- LaAlIn2O6 (R-3): AM05 (remark: doubtful) hole effective mass (harmonic mean over directions) 1.944 m₀
- Hf₂PbGeO₈ (No. 35): mBJ hole effective mass (harmonic mean over directions) 2.359 m₀
- AgAlTeSe (No. 24): BLYP hole effective mass (harmonic mean over directions) 0.370 m₀
- Ac₄SeS₃Te₂ (No. 8): DFT (r2SCAN) hole effective mass (harmonic mean over directions) 0.530 m₀, mixing enthalpy with respect to P3̄m1 Ac₂S₂Te and P3̄m1 Ac₂Se₂Te 5.853 meV per atom
- Cd₃HgSTe₃ (No. 6): mBJ hole effective mass (harmonic mean over directions) 0.313 m₀
- Rb₂PbZnF₆ (No. 225): DFT-PBEsol hole effective mass (harmonic mean over directions) 0.847 m₀, shear modulus (VRH average) 18.36 GPa, VRH Young's modulus 49.93 GPa, C11 107.8 GPa, C12 34.97 GPa
- ScPb₂NbO₆ (No. 38): DFT (LDA) hole effective mass (harmonic mean over directions) 0.536 m₀
- CaHe₂HfF₆ (No. 225): TASK (remark: doubtful) hole effective mass (harmonic mean over directions) 7.858 m₀
- PbCd₃Se₃S (No. 8): LAK (remark: doubtful) hole effective mass (harmonic mean over directions) 1.096 m₀
- barium gallate (BaGa₂O₄) (No. 88): r2SCAN+D3(BJ)-ATM (remark: doubtful) hole effective mass (harmonic mean over directions) 1.048 m₀
- BaSnSSe (No. 25): DFT-PBEsol hole effective mass (harmonic mean over directions) 0.144 m₀
- Rb₂ScGaBr₆ (No. 148): DFT (r2SCAN) (remark: doubtful) hole effective mass (harmonic mean over directions) 0.834 m₀
- Ag₂InAlTe₄ (No. 82): DFT-PBEsol hole effective mass (harmonic mean over directions) 0.180 m₀, shear modulus (VRH average) 15.88 GPa, VRH Young's modulus 42.83 GPa, C11 60.98 GPa, C12 40.33 GPa
- La₂Al₂Se₃S (No. 6): DFT (r2SCAN) (remark: doubtful) hole effective mass (harmonic mean over directions) 0.536 m₀
- Cd₃HgF₈ (No. 6): DFT (r2SCAN) (remark: doubtful) hole effective mass (harmonic mean over directions) 5.548 m₀
- LiBaBi (P-6m2): WC hole effective mass (harmonic mean over directions) 0.077 m₀